A Ga–N defect pair (Ga_Al–N_O) in α-aluminum oxide (charge state -1) was studied in r2SCAN (remark: such values missed their lab check, which had only other elements), where its initial-state Al 2p core-level binding energy shift relative to the pristine crystal for an atom 2.2 Å from the defect center equals -0.97 eV, its initial-state Al 2p core-level binding energy shift relative to the pristine crystal for an atom 2.4 Å from the defect center equals -1.01 eV, its initial-state Al 2p core-level binding energy shift relative to the pristine crystal for an atom 2.6 Å from the defect center equals -0.95 eV and its initial-state Al 2p core-level binding energy shift relative to the pristine crystal for an atom 3.2 Å from the defect center equals -0.47 eV.
Within r2SCAN, Ta on Al's site in wurtzite AlN (P63mc) (charge +2) (remark: such values missed their lab check, which had only other elements) is found to have an initial-state Al 2p BE shift vs. the perfect crystal (avg. of 3 atoms, 3.1 Å from defect center) of 1.15 eV, an initial-state Al 2p core-level binding energy shift relative to the pristine crystal, averaged over 5 atoms at 3.2 Å from the defect center (lower value of 2 inequivalent site types at that distance) of 1.10 eV and an aluminum 2p initial-state chemical shift in binding energy, referenced to the perfect lattice and averaged over the 2 atoms in the higher-valued of 2 distinct sets lying 3.2 Å from the centre of the defect of 1.15 eV.